First-principles data

According to scalar-relativistic ωB97M-V, the aluminum–technetium neutral-atom pair in isolation (lowest state identified, atoms colliding head-on, vs. initial relative kinetic energy) (remark: not checked against measurements) has a distance of closest approach r_0 at E = 1000 eV of 0.513 Å and a distance of closest approach r_0 at E = 3000 eV of 0.342 Å.

At the r²SCAN level, an O atom (bonded to 1 In and 2 Ga; 2.44 Å from the defect) at interstitial H (charge -1; as a hydroxyl; nearest metals Ga at 2.4 Å, Zn at 2.6 Å, In at 2.9 Å, Zn at 3.0 Å and Zn at 3.0 Å) in amorphous In-Ga-Zn oxide (In:Ga:Zn = 1:3:2) (remark: such values missed their lab check; a learned potential made the glass; metals trap two of the electrons, and in HSE06 such forms are almost never as stable as charge +1; includes a lasting rearrangement of the glass) shows an electric quadrupole coupling constant C_Q of the O-17 nucleus of 4.38 MHz and an asymmetry parameter η of the electric field gradient tensor of 0.46.

According to DD-r²SCAN, Al on Ga's site next to a vacancy of O in InGaZnO4 (P2/m) (with its cations ordered, on the O site with 2 Ga + 2 Zn neighbours at a mean 1.99 Å, net spin 1 μB at charge +1 and 0 μB at charge 0, in a metastable form at charge +1) (remark: one charge is never the lowest (negative U); the pair isn't bound at some charges; such values missed their lab check) has a classical (Franck-Condon) emission energy for radiative electron capture at charge +1 of 0.06 eV, a vertical absorption energy for exciting an electron from the defect at charge 0 to the conduction band of 2.59 eV, a classical (Franck-Condon) emission energy for radiative hole capture at charge 0 of 1.50 eV and a vertical hole photoionization energy of the defect in charge state +1 of 4.02 eV.

At the ωB97M-V//ωB97X-D3(BJ) level, H atom loss from gaseous CH2FCH2F to form CH2FCHF (parent molecule: 1,2-difluoroethane) (remark: not checked against measurements) shows a bond dissociation energy at 0 K of 4.18 eV.

According to ωB97X-D3(BJ), the gas-phase reaction Hf(MeCp)2(CH3)2 + cyclo[OSiH2OSiH2OSiH2] → Hf(OSiH2OSiH2OSiH2CH3)(MeCp)2(CH3) (second reactant: a molecular model of a siloxane ring of three Si; surface modeled: silica) has an internuclear distance of the reacting Si–O bond in the second reactant of 1.64 Å, a MBO of the reacting Si–O bond in reactant 2 of 1.11 and a q_Hirshfeld(Si) at the reaction site in reactant 2 of 0.51 e.

According to r²SCAN+rVV10, wurtzite Al0.67Sc0.33N with 16.7% Y on the cation sublattice ((0001) layer biaxially strained by -1%, one Al24Sc16Y8N48 quasirandom cell, no configurational averaging) has an ECN(N) of 3.6 and a mean bond length of nitrogen atoms of 1.986 Å.

At the transition-state theory on rev-vdW-DF2//r²SCAN+rVV10 level, the reaction CoCp(CO)2 → Co(C5H5)(CO)* + CO* (CoCp(CO)2 = dicarbonyl(cyclopentadienyl)cobalt) at a full inhibitor layer of butanethiol (bound by BuSH → C4H9S* + ½ H2; 5.7 per nm²) on bare Ru(0001) (1.57 nm² cell, gas at 10 Pa) (remark: not checked against measurements; a spectator ligand has slipped on or left its metal; the inhibitors move aside, over an unknown barrier; the product can fall back, so it assumes a further step that takes 1 s; the top may be a constrained point on the way into the layer; with estimated vibrations) shows a log10 of the net rate per site in s⁻¹ at 150 °C, ignoring competing reactions of -40.2, a log10 of the net rate per site in s⁻¹ at 250 °C, ignoring competing reactions of -35.3 and a log10 of the net rate per site in s⁻¹ at 350 °C, ignoring competing reactions of -32.0.

According to scalar-relativistic MP2, the fluorine–tellurium neutral-atom pair in isolation (most stable electronic state found, E = 0 for the dissociated atoms) (remark: not checked against measurements) has an interaction energy at a separation of 0.2 Å of 8552.5 eV, an interaction energy at a separation of 0.25 Å of 5265.5 eV, an interaction energy at a separation of 0.3 Å of 3471.2 eV, an interaction energy at a separation of 0.35 Å of 2420.0 eV, an interaction energy at a separation of 0.4 Å of 1739.0 eV and an interaction energy at a separation of 0.45 Å of 1262.1 eV.